DFT results

Formula; Symmetry; System; Method; Remark; Ionisation energy [eV]; measured
MgZnSe2; P3m1; (11-20) surface, 8.3 Å film; PBEsol+D3(BJ); -; 6.1; -
akimotoite (MgSiO3); -; (0001) facet, 18.3 Å film; HSE06@PBE; -; 6.3; -
ilmenite-type ZnSnO3 (10-11); -; 8.9 Å film; PBE+D3; -; 6.5; -
zinc-blende GaN (1 1 0); -; 8.0 Å film; PBE0@PBE; -; 7.0; "GaN (P63mc): ionisation energy 7.5 eV (p-type; sum of electron affinity and band gap)"
MgTiO3; -; nanosheet; DFT (LDA); -; 5.4; -
rock-salt CdS (0 0 1); Fm-3m, #225; 5.4 Å film; DFT-HSE06; -; 5.8; CdS (P63mc): ionisation energy 7.21 eV
CdCl2 (0 0 1); Pnnm, #58; 3.9 Å film; DFT-r2SCAN; -; 8.2; -
ordered Mg0.5Zn0.5O (11-20); P3m1, #156; 4.9 Å film; DFT-r2SCAN; -; 5.8; -
GaAl2P3 (0 1 0); Imm2, #44; 17.5 Å film; DFT (LDA); -; 5.7; -
ordered Sc0.6Al0.4N (1 0 0); C2/m, #12; 13.3 Å film; DFT-PBE; -; 5.0; -
MoW2Te6; -; nanosheet; RPBE; -; 4.6; -
SnGe2SeTe2; Cm; (010) surface, 4.2 Å film; PW91; -; 4.6; -
chalcopyrite MgSnAs2; I-42d; (110) surface, 4.3 Å film; DFT (LDA); -; 5.6; -
hexagonal MoTe2; -; nanosheet, 2 layers; DFT (LDA); -; 5.0; MoTe2 (P63/mmc): ionisation energy 4.9 eV ((0001) face, photoemission)
SiSSe; P3m1, #156; nanosheet, 2 layers; PBE+D3(BJ); doubtful; 5.9; -
SnGe2STe2 (0 1 0); Cm, #8; 6.3 Å film; PBE0@PBE; -; 5.3; -